Relaxed structures from a DFT study of Ca on Cd's site in Mg3CdTe4 (P-43m)

They can include metastable forms and reference structures, such as a clean host or a free molecule. Learned potentials proposed many of the starting structures, and made any amorphous part.

A periodic cell (CaCd5Mg18Te24), relaxed in r2SCAN+rVV10:
48
Lattice="6.4584 -6.4584 6.4584 6.4584 -6.4584 -6.4584 6.4584 12.9167 0" pbc="T T T"
Ca 6.46 -6.451 -6.453
Te 11.301 -1.607 -4.81
Te 8.071 1.609 -4.803
Te 8.198 -4.712 -4.72
Te 11.178 4.713 -4.731
Mg 9.72 -6.444 -3.188
Mg 6.47 -3.184 -3.187
Mg 12.914 -3.225 -3.225
Mg 9.689 0.001 -3.218
Mg 6.452 3.225 -3.223
Mg 12.901 3.193 -3.192
Mg 9.656 6.442 -3.194
Te 4.847 -4.842 -1.65
Te 11.309 -4.815 -1.602
Te 8.102 -1.606 -1.596
Te 14.562 -1.643 -1.643
Te 4.802 1.638 -1.643
Te 11.275 1.609 -1.597
Te 8.066 4.815 -1.608
Te 14.528 4.841 -1.646
Cd 6.458 -6.457 0.011
Cd 12.935 -6.479 -0.004
Mg 3.264 -3.256 -0.018
Mg 16.103 -3.271 0.006
Mg 9.688 -3.23 0.011
Cd 6.452 0.037 0
Cd 12.923 -0.032 0.001
Mg 9.684 3.232 0.008
Mg 3.268 3.269 0.006
Mg 16.109 3.254 -0.014
Cd 6.443 6.478 -0.008
Te 11.298 -8.115 1.61
Te 8.089 -4.82 1.641
Te 4.804 -1.599 1.608
Te 11.283 -1.644 1.645
Te 8.088 1.648 1.645
Te 14.566 1.603 1.613
Te 11.277 4.826 1.639
Te 8.073 8.12 1.609
Mg 9.714 -6.47 3.189
Mg 6.449 -3.183 3.186
Mg 9.683 -0.002 3.219
Mg 12.914 3.185 3.187
Mg 9.646 6.467 3.188
Te 4.727 -4.723 4.711
Te 14.637 4.719 4.712
Te 8.104 -1.644 4.812
Te 11.263 1.638 4.811

A periodic cell (CaCd5Mg18Te24, charge +2), relaxed in r2SCAN+rVV10:
48
Lattice="6.4584 -6.4584 6.4584 6.4584 -6.4584 -6.4584 6.4584 12.9167 0" pbc="T T T"
Te 11.254 -1.651 -4.807
Te 8.117 1.65 -4.811
Te 7.432 -5.483 -4.503
Te 11.89 5.43 -4.445
Mg 9.685 0.001 -3.217
Mg 9.655 -6.601 -3.018
Mg 6.316 -3.273 -3.013
Mg 13.076 3.247 -2.988
Mg 9.698 6.621 -2.993
Te 1.923 -1.92 -1.923
Te 8.128 -1.685 -1.654
Te 14.496 -1.595 -1.733
Te 4.895 1.6 -1.728
Te 11.243 -4.811 -1.624
Te 11.246 1.675 -1.642
Te 8.131 4.809 -1.615
Te 8.133 -8.119 -1.326
Te 4.801 -4.797 -1.323
Mg 15.803 -3.575 -0.429
Mg 3.575 3.575 -0.433
Cd 6.537 0.019 -0.059
Cd 12.842 -0.032 -0.057
Cd 12.92 -6.41 -0.011
Mg 9.661 -3.259 0.043
Cd 6.448 6.404 -0.007
Mg 9.722 3.263 0.052
Mg 9.742 -9.741 0.178
Cd 6.464 -6.465 0.186
Mg 3.192 -3.168 0.175
Te 11.45 -8.143 1.627
Te 11.279 -1.653 1.61
Te 4.779 -1.435 1.596
Te 14.602 1.438 1.586
Te 8.096 1.655 1.604
Te 7.924 8.153 1.612
Te 8.103 -4.794 1.745
Te 11.279 4.8 1.76
Mg 9.804 -6.499 3.101
Mg 6.397 -3.082 3.094
Mg 9.689 0.007 3.136
Mg 12.997 3.082 3.09
Mg 9.567 6.521 3.091
Mg 12.953 -3.169 3.19
Mg 6.428 3.171 3.191
Te 4.545 -4.529 4.532
Te 8.043 -1.566 4.753
Te 11.341 1.576 4.755
Ca 12.839 6.382 5.673

A periodic cell (CaCd5Mg18Te24, charge +4), relaxed in r2SCAN+rVV10:
48
Lattice="6.4584 -6.4584 6.4584 6.4584 -6.4584 -6.4584 6.4584 12.9167 0" pbc="T T T"
Te 7.438 -5.494 -4.77
Te 11.286 -1.637 -4.786
Te 8.099 1.635 -4.782
Te 11.887 5.438 -4.72
Mg 12.83 -3.289 -3.2
Mg 9.692 -0.004 -3.205
Mg 6.556 3.286 -3.194
Mg 9.563 -6.526 -3.077
Mg 6.427 -3.327 -3.103
Mg 12.955 3.299 -3.072
Mg 9.792 6.544 -3.059
Te 14.447 -1.578 -1.667
Te 4.933 1.568 -1.668
Te 11.173 -4.826 -1.589
Te 8.147 -1.709 -1.645
Te 11.226 1.691 -1.622
Te 8.209 4.822 -1.575
Te 4.881 -4.822 -1.398
Te 14.476 4.855 -1.402
Mg 15.795 -3.544 -0.37
Mg 3.594 3.544 -0.378
Cd 12.859 -6.365 0.037
Cd 6.63 0.015 -0.035
Cd 12.752 -0.036 -0.02
Cd 6.515 6.368 0.032
Mg 3.301 -3.176 0.147
Mg 9.677 -3.223 0.102
Mg 9.712 3.228 0.122
Mg 16.066 3.211 0.124
Cd 12.901 6.463 0.256
Te 11.427 -8.234 1.58
Te 4.787 -1.4 1.622
Te 14.61 1.402 1.592
Te 7.946 8.238 1.582
Te 11.277 -1.653 1.739
Te 8.097 1.64 1.731
Te 8.096 -4.802 1.812
Te 11.281 4.821 1.854
Mg 9.902 -6.467 3.085
Mg 6.464 -2.997 3.126
Mg 12.943 2.987 3.102
Mg 9.457 6.489 3.103
Mg 9.695 0.006 3.272
Te 8.493 -8.494 4.396
Te 4.448 -4.425 4.412
Te 8.028 -1.567 4.877
Te 11.366 1.586 4.87
Ca 12.845 6.377 5.322

A periodic cell (CaCd5Mg18Te24, charge +3, net moment 1 μB), relaxed in r2SCAN+rVV10:
48
Lattice="6.4584 -6.4584 6.4584 6.4584 -6.4584 -6.4584 6.4584 12.9167 0" pbc="T T T"
Te 11.283 -1.641 -4.781
Te 8.099 1.641 -4.784
Te 7.444 -5.492 -4.739
Te 11.885 5.44 -4.683
Mg 12.853 -3.304 -3.218
Mg 9.687 -0.002 -3.201
Mg 6.533 3.299 -3.214
Mg 9.589 -6.562 -3.083
Mg 6.399 -3.32 -3.104
Mg 12.979 3.292 -3.07
Mg 9.762 6.573 -3.064
Te 10.913 -10.9 -1.977
Te 2.014 -2 -1.975
Te 8.137 -1.713 -1.655
Te 14.454 -1.594 -1.677
Te 4.935 1.588 -1.676
Te 11.182 -4.831 -1.612
Te 11.231 1.697 -1.632
Te 8.197 4.823 -1.594
Te 4.868 -4.827 -1.401
Te 14.497 4.844 -1.401
Mg 15.799 -3.554 -0.374
Mg 3.597 3.559 -0.384
Cd 12.877 -6.371 0.015
Cd 6.606 0.005 -0.037
Cd 12.775 -0.028 -0.031
Cd 6.496 6.373 0.017
Mg 9.659 -3.249 0.087
Mg 9.729 3.255 0.113
Mg 3.294 -3.218 0.166
Mg 16.083 3.244 0.156
Cd 12.907 6.462 0.229
Te 11.428 -8.184 1.604
Te 4.799 -1.436 1.616
Te 14.596 1.432 1.588
Te 7.942 8.198 1.598
Te 11.269 -1.657 1.686
Te 8.108 1.646 1.681
Te 8.094 -4.812 1.809
Te 11.29 4.83 1.85
Mg 9.875 -6.475 3.119
Mg 6.445 -3.034 3.141
Mg 12.97 3.025 3.124
Mg 9.483 6.501 3.125
Mg 9.694 0.004 3.229
Te 8.041 -1.563 4.846
Te 11.353 1.58 4.839
Ca 12.826 6.372 5.373

A periodic cell (CaCd5Mg18Te24), relaxed in r2SCAN+rVV10 with forces of up to 0.11 eV/Å left:
48
Lattice="6.4584 -6.4584 6.4584 6.4584 -6.4584 -6.4584 6.4584 12.9167 0" pbc="T T T"
Te 8.113 1.561 -4.805
Te 8.222 -4.706 -4.711
Te 11.21 4.661 -4.714
Mg 9.748 -6.448 -3.196
Mg 6.496 -3.184 -3.173
Mg 9.739 -0.031 -3.207
Mg 6.499 3.185 -3.229
Mg 12.964 3.154 -3.18
Mg 9.693 6.399 -3.189
Te 4.837 -4.829 -1.653
Te 8.077 -8.052 -1.645
Te 11.346 -4.836 -1.599
Te 14.614 -1.661 -1.626
Te 8.129 -1.611 -1.582
Te 4.832 1.626 -1.649
Te 11.333 1.575 -1.588
Te 8.107 4.773 -1.611
Ca 12.858 -12.826 0.039
Mg 9.648 -9.648 -0.018
Cd 12.949 -6.514 0.005
Cd 6.454 -6.432 0.002
Mg 16.147 -3.324 0.002
Mg 3.246 -3.225 -0.035
Mg 9.724 -3.245 0.008
Cd 12.976 -0.055 0.026
Cd 6.48 0.043 0.003
Mg 9.734 3.2 0.006
Mg 3.3 3.257 0.005
Cd 6.479 6.446 -0.025
Te 11.3 -8.127 1.63
Te 8.115 -4.829 1.631
Te 11.329 -1.674 1.648
Te 4.826 -1.6 1.591
Te 14.612 1.592 1.632
Te 4.891 4.827 1.649
Te 11.323 4.804 1.628
Te 8.105 8.087 1.587
Te 8.135 1.629 1.651
Mg 9.711 -6.481 3.209
Mg 6.471 -3.187 3.163
Mg 9.72 -0.036 3.216
Mg 6.506 3.214 3.248
Mg 12.964 3.191 3.205
Mg 9.675 6.434 3.164
Te 4.703 -4.694 4.672
Te 8.127 -8.122 4.771
Te 8.124 -1.662 4.812
Te 11.31 1.605 4.793

A periodic cell (CaCd11Mg36Te48), relaxed in r2SCAN+rVV10:
96
Lattice="6.4584 12.9167 6.4584 6.4584 6.4584 -12.9167 -6.4584 12.9167 -6.4584" pbc="T T T"
Te 1.635 17.737 -14.559
Cd 0.005 12.92 -12.919
Mg 3.23 16.141 -12.92
Cd 0.003 19.38 -12.926
Mg 3.231 22.608 -12.916
Te 4.822 11.272 -11.287
Te 1.639 14.55 -11.285
Te -1.632 17.742 -11.293
Te 4.824 17.733 -11.289
Te 1.637 21.01 -11.285
Te 4.823 24.204 -11.284
Mg 6.464 9.722 -9.654
Mg 3.227 12.913 -9.692
Mg 0.002 16.145 -9.7
Mg 6.454 16.138 -9.694
Mg 3.232 19.37 -9.697
Mg 6.456 22.605 -9.696
Mg 3.225 25.828 -9.687
Mg 6.45 29.026 -9.657
Te 4.819 8.092 -8.105
Te 1.632 11.28 -8.099
Te 8.093 11.31 -8.067
Te 4.816 14.55 -8.1
Te -1.64 14.551 -8.107
Te 1.641 17.73 -8.109
Te 8.095 17.734 -8.101
Te 4.826 21.004 -8.105
Te 1.633 24.193 -8.097
Te 8.073 24.219 -8.108
Te 4.81 27.446 -8.073
Cd 0.003 6.464 -6.463
Mg 3.225 9.685 -6.463
Cd -0.002 12.92 -6.463
Mg 3.229 16.145 -6.463
Mg 9.648 16.107 -6.454
Mg -3.191 16.179 -6.459
Cd 0.014 19.377 -6.486
Cd 6.462 19.374 -6.465
Mg 3.237 22.601 -6.471
Mg 9.655 22.633 -6.474
Cd 6.437 12.919 -6.45
Te 1.653 20.986 -4.857
Te 4.852 24.185 -4.852
Te 1.637 8.092 -4.827
Te -1.639 11.279 -4.832
Te 4.813 11.273 -4.825
Te 8.064 14.529 -4.81
Te 1.635 14.553 -4.827
Te 4.827 17.737 -4.832
Te -1.605 17.768 -4.83
Te 8.104 21.005 -4.83
Te -4.725 14.652 -4.728
Te 11.188 17.642 -4.737
Mg 0.006 22.565 -3.276
Mg 3.263 25.82 -3.272
Mg 3.23 6.456 -3.239
Mg 0 9.684 -3.238
Mg 6.457 9.687 -3.236
Mg -3.194 12.92 -3.2
Mg 3.224 12.912 -3.233
Mg 6.449 16.143 -3.227
Mg 0.004 16.151 -3.233
Mg -3.229 19.37 -3.234
Mg 3.235 19.37 -3.239
Mg 9.654 19.36 -3.201
Mg 6.465 22.599 -3.24
Te 4.849 20.991 -1.656
Te 1.722 24.104 -1.738
Te 1.637 4.814 -1.643
Te -1.637 8.092 -1.645
Te 4.821 8.092 -1.648
Te 1.632 11.275 -1.642
Te 4.815 14.546 -1.638
Te -1.616 14.562 -1.621
Te 1.637 17.745 -1.641
Te 8.07 17.729 -1.615
Te -1.639 21.017 -1.644
Ca 0.002 0 -0.002
Cd -0.002 6.452 -0.008
Mg 3.226 9.68 -0.011
Cd 0.001 12.91 -0.005
Cd 6.458 12.916 -0.005
Mg 3.227 16.148 -0.007
Mg 9.687 16.145 -0.003
Cd 0 19.381 -0.005
Mg 3.262 22.571 -0.019
Te 1.635 8.087 1.63
Te 4.82 11.275 1.626
Te 8.097 14.549 1.633
Te 1.617 14.559 1.611
Te 4.816 17.764 1.608
Te 1.639 21.021 1.631
Mg 3.198 12.918 3.19
Mg 6.453 16.177 3.185
Mg 3.227 19.374 3.221
Te 4.732 14.645 4.721

A periodic cell (CaCd5Mg18Te24), relaxed in HSE06:
48
Lattice="6.4584 -6.4584 6.4584 6.4584 -6.4584 -6.4584 6.4584 12.9167 0" pbc="T T T"
Ca 6.46 -6.451 -6.453
Te 11.301 -1.607 -4.81
Te 8.071 1.609 -4.803
Te 8.198 -4.712 -4.72
Te 11.178 4.713 -4.731
Mg 9.72 -6.444 -3.188
Mg 6.47 -3.184 -3.187
Mg 12.914 -3.225 -3.225
Mg 9.689 0.001 -3.218
Mg 6.452 3.225 -3.223
Mg 12.901 3.193 -3.192
Mg 9.656 6.442 -3.194
Te 4.847 -4.842 -1.65
Te 11.309 -4.815 -1.602
Te 8.102 -1.606 -1.596
Te 14.562 -1.643 -1.643
Te 4.802 1.638 -1.643
Te 11.275 1.609 -1.597
Te 8.066 4.815 -1.608
Te 14.528 4.841 -1.646
Cd 6.458 -6.457 0.011
Cd 12.935 -6.479 -0.004
Mg 3.264 -3.256 -0.018
Mg 16.103 -3.271 0.006
Mg 9.688 -3.23 0.011
Cd 6.452 0.037 0
Cd 12.923 -0.032 0.001
Mg 9.684 3.232 0.008
Mg 3.268 3.269 0.006
Mg 16.109 3.254 -0.014
Cd 6.443 6.478 -0.008
Te 11.298 -8.115 1.61
Te 8.089 -4.82 1.641
Te 4.804 -1.599 1.608
Te 11.283 -1.644 1.645
Te 8.088 1.648 1.645
Te 14.566 1.603 1.613
Te 11.277 4.826 1.639
Te 8.073 8.12 1.609
Mg 9.714 -6.47 3.189
Mg 6.449 -3.183 3.186
Mg 9.683 -0.002 3.219
Mg 12.914 3.185 3.187
Mg 9.646 6.467 3.188
Te 4.727 -4.723 4.711
Te 14.637 4.719 4.712
Te 8.104 -1.644 4.812
Te 11.263 1.638 4.811

A periodic cell (CaCd5Mg18Te24, charge +2), relaxed in HSE06:
48
Lattice="6.4584 -6.4584 6.4584 6.4584 -6.4584 -6.4584 6.4584 12.9167 0" pbc="T T T"
Te 11.244 -1.656 -4.816
Te 8.128 1.655 -4.819
Te 7.42 -5.496 -4.493
Te 11.905 5.447 -4.437
Mg 9.686 0.001 -3.217
Mg 9.662 -6.611 -3.018
Mg 6.311 -3.265 -3.012
Mg 13.076 3.239 -2.987
Mg 9.692 6.626 -2.993
Te 8.122 -1.68 -1.653
Te 14.493 -1.597 -1.731
Te 4.897 1.602 -1.728
Te 11.244 -4.817 -1.629
Te 11.253 1.669 -1.64
Te 8.13 4.815 -1.617
Te 8.127 -8.117 -1.327
Te 4.802 -4.799 -1.325
Mg 15.803 -3.575 -0.435
Mg 3.575 3.575 -0.44
Cd 6.535 0.021 -0.055
Cd 12.847 -0.034 -0.052
Cd 12.922 -6.409 -0.008
Mg 9.665 -3.254 0.037
Mg 9.719 3.259 0.048
Cd 6.447 6.404 -0.003
Mg 9.744 -9.739 0.165
Cd 6.463 -6.461 0.186
Mg 3.19 -3.17 0.164
Te 11.447 -8.14 1.623
Te 11.28 -1.65 1.612
Te 4.782 -1.445 1.594
Te 14.603 1.446 1.584
Te 8.096 1.652 1.607
Te 7.927 8.152 1.608
Te 8.106 -4.795 1.737
Te 11.278 4.803 1.753
Mg 9.803 -6.497 3.104
Mg 6.4 -3.091 3.097
Mg 9.69 0.007 3.138
Mg 12.996 3.09 3.093
Mg 9.569 6.52 3.094
Mg 12.959 -3.17 3.188
Mg 6.421 3.173 3.187
Te 8.368 -8.36 4.544
Te 4.559 -4.548 4.541
Te 8.043 -1.566 4.756
Te 11.343 1.578 4.757
Ca 12.834 6.375 5.694

A periodic cell (CaCd5Mg18Te24, charge +4), relaxed in HSE06:
48
Lattice="6.4584 -6.4584 6.4584 6.4584 -6.4584 -6.4584 6.4584 12.9167 0" pbc="T T T"
Te 7.429 -5.509 -4.763
Te 11.278 -1.644 -4.789
Te 8.107 1.644 -4.787
Te 11.898 5.458 -4.719
Mg 12.832 -3.292 -3.206
Mg 9.691 -0.003 -3.21
Mg 6.553 3.287 -3.201
Mg 9.573 -6.532 -3.073
Mg 6.425 -3.32 -3.108
Mg 12.95 3.295 -3.077
Mg 9.781 6.545 -3.061
Te 8.14 -1.706 -1.652
Te 14.448 -1.585 -1.656
Te 4.932 1.573 -1.658
Te 11.177 -4.831 -1.594
Te 11.232 1.688 -1.627
Te 8.204 4.827 -1.58
Te 4.884 -4.829 -1.409
Te 14.468 4.858 -1.411
Mg 15.798 -3.543 -0.362
Mg 3.593 3.543 -0.368
Cd 12.866 -6.354 0.037
Cd 6.641 0.019 -0.039
Cd 12.744 -0.038 -0.023
Cd 6.508 6.36 0.035
Mg 9.679 -3.219 0.089
Mg 9.708 3.222 0.109
Mg 16.049 3.229 0.129
Mg 3.316 -3.195 0.153
Cd 12.903 6.464 0.256
Te 11.415 -8.231 1.579
Te 4.794 -1.418 1.625
Te 14.606 1.417 1.592
Te 7.957 8.236 1.584
Te 11.268 -1.654 1.737
Te 8.107 1.64 1.731
Te 8.094 -4.805 1.81
Te 11.285 4.823 1.849
Mg 9.908 -6.448 3.093
Mg 6.48 -2.999 3.137
Mg 12.932 2.986 3.111
Mg 9.45 6.471 3.11
Mg 9.696 0.005 3.274
Te 8.494 -8.485 4.404
Te 4.444 -4.428 4.414
Te 8.033 -1.569 4.888
Te 11.362 1.588 4.878
Ca 12.842 6.377 5.309

A periodic cell (CaCd5Mg18Te24, charge +4), relaxed in HSE06:
48
Lattice="6.4584 -6.4584 6.4584 6.4584 -6.4584 -6.4584 6.4584 12.9167 0" pbc="T T T"
Te 7.38 -5.482 -5.011
Te 11.926 5.418 -4.959
Te 11.362 -1.58 -4.7
Te 8.023 1.61 -4.719
Mg 9.504 -6.504 -3.236
Mg 6.407 -3.411 -3.172
Mg 12.821 -3.404 -3.185
Mg 9.676 0.008 -3.153
Mg 6.561 3.402 -3.172
Mg 9.839 6.497 -3.2
Mg 12.947 3.376 -3.136
Te 2.253 -1.977 -2.141
Te 17.156 1.978 -2.097
Te 8.097 -1.746 -1.701
Te 11.258 1.737 -1.66
Te 11.071 -4.878 -1.59
Te 14.36 -1.729 -1.572
Te 8.3 4.867 -1.552
Te 8.001 -7.989 -1.479
Te 5.032 1.738 -1.545
Te 11.377 7.972 -1.472
Mg 15.806 -3.609 -0.271
Mg 3.594 3.631 -0.256
Cd 6.7 0.018 -0.016
Cd 12.678 -0.049 -0.023
Cd 12.777 -6.343 0.072
Mg 3.489 -3.214 0.056
Mg 9.601 -3.226 0.102
Mg 15.915 3.244 0.078
Cd 6.607 6.367 0.091
Mg 9.785 3.239 0.154
Cd 6.473 -6.461 0.267
Te 14.59 1.34 1.524
Te 4.813 -1.362 1.56
Te 11.203 -1.65 1.736
Te 8.18 1.637 1.74
Te 8.199 8.275 1.725
Te 11.162 -8.225 1.758
Te 7.992 -4.746 1.89
Te 11.409 4.789 1.963
Mg 13.1 2.911 3.15
Mg 9.936 -6.138 3.212
Mg 6.324 -2.946 3.185
Mg 9.396 6.215 3.189
Mg 9.699 -0.001 3.37
Ca 12.797 6.297 4.89
Te 7.958 -1.592 4.983
Te 11.446 1.612 4.97

A periodic cell (CaCd5Mg18Te24, charge +3, net moment 1 μB), relaxed in HSE06:
48
Lattice="6.4584 -6.4584 6.4584 6.4584 -6.4584 -6.4584 6.4584 12.9167 0" pbc="T T T"
Te 11.273 -1.643 -4.788
Te 8.109 1.646 -4.792
Te 7.425 -5.509 -4.724
Te 11.896 5.455 -4.672
Mg 12.855 -3.3 -3.227
Mg 9.687 0 -3.2
Mg 6.53 3.296 -3.223
Mg 9.597 -6.567 -3.077
Mg 6.386 -3.318 -3.094
Mg 12.987 3.291 -3.06
Mg 9.753 6.58 -3.058
Te 10.919 -10.907 -1.979
Te 2 -1.985 -1.968
Te 8.13 -1.713 -1.655
Te 14.455 -1.6 -1.67
Te 4.933 1.592 -1.667
Te 11.19 -4.832 -1.617
Te 11.24 1.696 -1.631
Te 8.189 4.826 -1.599
Te 4.862 -4.832 -1.396
Te 14.502 4.848 -1.397
Mg 15.803 -3.558 -0.379
Mg 3.592 3.56 -0.385
Cd 12.88 -6.372 0.018
Cd 6.606 0.005 -0.036
Cd 12.778 -0.026 -0.027
Cd 6.495 6.375 0.02
Mg 9.663 -3.25 0.079
Mg 9.726 3.256 0.103
Cd 6.452 -6.453 0.227
Mg 3.294 -3.224 0.158
Mg 16.079 3.253 0.153
Te 11.419 -8.183 1.609
Te 4.797 -1.456 1.619
Te 14.599 1.446 1.587
Te 7.954 8.197 1.606
Te 11.27 -1.656 1.678
Te 8.109 1.646 1.674
Te 8.098 -4.813 1.801
Te 11.291 4.829 1.839
Mg 9.873 -6.46 3.126
Mg 6.467 -3.037 3.141
Mg 12.959 3.028 3.123
Mg 9.484 6.479 3.126
Mg 9.696 0.003 3.216
Te 8.046 -1.561 4.848
Te 11.353 1.577 4.838
Ca 12.823 6.37 5.374

A periodic cell (CaCd5Mg18Te24, charge +3, net moment 1 μB), relaxed in DD-RSH-CAM:
48
Lattice="6.4584 -6.4584 6.4584 6.4584 -6.4584 -6.4584 6.4584 12.9167 0" pbc="T T T"
Te 11.268 -1.648 -4.788
Te 8.115 1.651 -4.792
Te 7.423 -5.51 -4.719
Te 11.897 5.457 -4.667
Mg 12.852 -3.301 -3.231
Mg 9.687 0 -3.201
Mg 6.532 3.296 -3.226
Mg 9.597 -6.567 -3.076
Mg 6.385 -3.318 -3.091
Mg 12.987 3.293 -3.058
Mg 9.753 6.579 -3.058
Te 10.915 -10.905 -1.982
Te 2 -1.983 -1.968
Te 8.133 -1.717 -1.661
Te 14.454 -1.607 -1.674
Te 4.933 1.599 -1.671
Te 11.186 -4.828 -1.621
Te 11.236 1.701 -1.636
Te 8.192 4.823 -1.604
Te 4.857 -4.829 -1.401
Te 14.508 4.843 -1.402
Mg 15.804 -3.558 -0.38
Mg 3.591 3.558 -0.386
Cd 12.878 -6.375 0.02
Cd 6.604 0.004 -0.033
Cd 12.78 -0.025 -0.025
Cd 6.497 6.377 0.022
Mg 9.662 -3.25 0.077
Mg 9.726 3.256 0.101
Cd 6.452 -6.453 0.224
Mg 3.295 -3.226 0.154
Mg 16.077 3.256 0.153
Te 11.41 -8.189 1.617
Te 4.79 -1.467 1.627
Te 14.604 1.454 1.593
Te 7.965 8.204 1.617
Te 11.266 -1.661 1.68
Te 8.113 1.651 1.676
Te 8.102 -4.81 1.803
Te 11.289 4.824 1.841
Mg 9.873 -6.454 3.128
Mg 6.473 -3.037 3.142
Mg 12.956 3.029 3.124
Mg 9.484 6.47 3.127
Mg 9.696 0.003 3.212
Te 8.052 -1.562 4.845
Te 11.349 1.579 4.835
Ca 12.823 6.37 5.377

A periodic cell (CaCd5Mg18Te24, charge +2), relaxed in DD-RSH-CAM:
48
Lattice="6.4584 -6.4584 6.4584 6.4584 -6.4584 -6.4584 6.4584 12.9167 0" pbc="T T T"
Te 11.238 -1.661 -4.817
Te 8.134 1.66 -4.819
Te 7.419 -5.497 -4.484
Te 11.907 5.449 -4.428
Mg 9.686 0.001 -3.219
Mg 9.662 -6.611 -3.018
Mg 6.31 -3.264 -3.01
Mg 13.076 3.24 -2.987
Mg 9.692 6.626 -2.994
Te 8.126 -1.684 -1.658
Te 14.495 -1.602 -1.737
Te 4.895 1.607 -1.733
Te 11.239 -4.814 -1.634
Te 11.249 1.674 -1.646
Te 8.135 4.811 -1.622
Te 8.133 -8.122 -1.331
Te 4.796 -4.794 -1.329
Mg 15.804 -3.574 -0.436
Mg 3.573 3.573 -0.441
Cd 6.534 0.02 -0.055
Cd 12.848 -0.033 -0.052
Cd 12.92 -6.411 -0.008
Mg 9.665 -3.254 0.036
Mg 9.718 3.258 0.047
Cd 6.449 6.407 -0.003
Mg 9.745 -9.741 0.163
Cd 6.463 -6.461 0.186
Mg 3.189 -3.168 0.162
Te 11.44 -8.145 1.628
Te 11.277 -1.654 1.615
Te 4.778 -1.451 1.599
Te 14.607 1.452 1.59
Te 8.099 1.656 1.611
Te 7.933 8.157 1.614
Te 8.11 -4.79 1.74
Te 11.274 4.799 1.755
Mg 9.802 -6.496 3.106
Mg 6.4 -3.093 3.1
Mg 9.69 0.007 3.135
Mg 12.996 3.092 3.095
Mg 9.57 6.519 3.096
Mg 12.961 -3.17 3.185
Mg 6.418 3.173 3.184
Te 8.366 -8.358 4.544
Te 4.561 -4.55 4.541
Te 8.047 -1.569 4.75
Te 11.338 1.581 4.752
Ca 12.835 6.376 5.702

A periodic cell (CaCd5Mg18Te24), relaxed in DD-RSH-CAM:
48
Lattice="6.4584 -6.4584 6.4584 6.4584 -6.4584 -6.4584 6.4584 12.9167 0" pbc="T T T"
Ca 6.46 -6.451 -6.452
Te 11.295 -1.61 -4.805
Te 8.077 1.612 -4.798
Te 8.202 -4.707 -4.714
Te 11.174 4.709 -4.725
Mg 9.72 -6.444 -3.189
Mg 6.468 -3.185 -3.187
Mg 12.913 -3.225 -3.225
Mg 9.689 0.001 -3.216
Mg 6.451 3.225 -3.223
Mg 12.903 3.194 -3.191
Mg 9.656 6.443 -3.195
Te 4.842 -4.84 -1.654
Te 11.304 -4.813 -1.608
Te 8.105 -1.613 -1.601
Te 14.567 -1.646 -1.649
Te 4.797 1.641 -1.649
Te 11.273 1.616 -1.601
Te 8.071 4.811 -1.614
Te 14.534 4.84 -1.65
Cd 6.458 -6.458 0.012
Cd 12.936 -6.478 -0.005
Mg 3.264 -3.256 -0.017
Mg 16.103 -3.27 0.006
Mg 9.688 -3.232 0.011
Cd 6.453 0.037 -0.002
Cd 12.923 -0.033 0
Mg 9.685 3.232 0.008
Mg 3.267 3.268 0.007
Mg 16.109 3.254 -0.014
Cd 6.443 6.478 -0.01
Te 11.295 -8.12 1.614
Te 8.092 -4.816 1.648
Te 4.801 -1.603 1.611
Te 11.276 -1.647 1.65
Te 14.569 1.607 1.616
Te 8.094 1.651 1.65
Te 11.274 4.821 1.646
Te 8.076 8.125 1.611
Mg 9.714 -6.471 3.187
Mg 6.447 -3.184 3.187
Mg 9.683 -0.001 3.222
Mg 12.915 3.186 3.187
Mg 9.646 6.468 3.186
Te 4.722 -4.721 4.708
Te 14.642 4.717 4.708
Te 8.107 -1.651 4.807
Te 11.261 1.645 4.806

A periodic cell (CaCd5Mg18Te24, charge +4), relaxed in DD-RSH-CAM:
48
Lattice="6.4584 -6.4584 6.4584 6.4584 -6.4584 -6.4584 6.4584 12.9167 0" pbc="T T T"
Te 7.427 -5.511 -4.757
Te 11.272 -1.65 -4.788
Te 8.113 1.65 -4.786
Te 11.9 5.46 -4.714
Mg 12.83 -3.292 -3.208
Mg 9.691 -0.003 -3.211
Mg 6.555 3.288 -3.203
Mg 9.574 -6.531 -3.072
Mg 6.426 -3.321 -3.105
Mg 12.949 3.297 -3.074
Mg 9.78 6.543 -3.061
Te 8.144 -1.711 -1.657
Te 14.448 -1.591 -1.659
Te 4.933 1.579 -1.661
Te 11.173 -4.826 -1.599
Te 11.229 1.693 -1.632
Te 8.208 4.823 -1.585
Te 4.877 -4.825 -1.416
Te 14.474 4.854 -1.417
Mg 15.798 -3.542 -0.363
Mg 3.592 3.542 -0.369
Cd 12.865 -6.354 0.039
Cd 6.642 0.018 -0.037
Cd 12.744 -0.038 -0.021
Cd 6.509 6.36 0.036
Mg 3.317 -3.197 0.149
Mg 9.678 -3.22 0.087
Mg 9.709 3.223 0.107
Mg 16.048 3.231 0.125
Cd 12.903 6.464 0.254
Te 11.405 -8.239 1.588
Te 4.787 -1.429 1.633
Te 14.613 1.427 1.599
Te 7.967 8.243 1.593
Te 11.263 -1.66 1.74
Te 8.112 1.647 1.734
Te 8.098 -4.801 1.812
Te 11.281 4.819 1.852
Mg 9.908 -6.441 3.096
Mg 6.486 -3 3.139
Mg 12.926 2.987 3.113
Mg 9.451 6.463 3.113
Mg 9.696 0.004 3.27
Te 8.497 -8.487 4.398
Te 4.442 -4.426 4.409
Te 8.038 -1.571 4.885
Te 11.357 1.59 4.875
Ca 12.842 6.377 5.311
